Computed values

* TiO2(B) (C2/m), +3.6% uniaxial strain along [001], other dimensions held: Buckingham (force field) elastic strain energy 15.13 meV atom⁻¹, axial stress under uniaxial loading (tensile positive) 10.67 GPa
* NbTaO5 (Cm), +2.25% shear strain between [100] and [010]: r2SCAN elastic strain energy 0.527 meV atom⁻¹, σ_shear 0.531 GPa
* Sn2CdMgO6 (R3), +4.5% uniaxial strain along [0001], other dimensions held: PET-OMAD-S+D3(BJ) (machine-learned potential) elastic strain energy 13.46 meV atom⁻¹, axial stress under uniaxial loading (tensile positive) 7.932 GPa
* HfSnS2Se2, sheet, +3% biaxial strain in its plane: CHGNet 0.3.0 (machine-learned potential) elastic strain energy 7.485 meV atom⁻¹, mean normal membrane stress (tension positive) 0.991 N/m
* SnZrS4, 2D sheet, +1% uniaxial strain in its plane, at right angles to a shortest lattice vector: PBE elastic strain energy 0.603 meV atom⁻¹, 2D uniaxial stress σ (positive in tension) 0.525 N/m
* cubic barium tin oxide (Pm-3m), -1.5% uniaxial strain along [001], other dimensions held: revPBE (remark: doubtful: it includes the strain energy of another functional's geometry) elastic strain energy 4.883 meV atom⁻¹
* omega-phase titanium, +3% biaxial strain in the (10-10) plane, other dimensions held: PET-OMAD-S (machine-learned potential) elastic strain energy 20.67 meV atom⁻¹, average in-plane stress (σ_xx + σ_yy)/2 (tensile > 0) 6.676 GPa
* FeInNP (Pmm2), +3% biaxial strain in the (001) plane, other dimensions held: PET-OMAD-S (machine-learned potential) elastic strain energy 26.39 meV atom⁻¹, average in-plane stress (σ_xx + σ_yy)/2 (tensile > 0) 8.689 GPa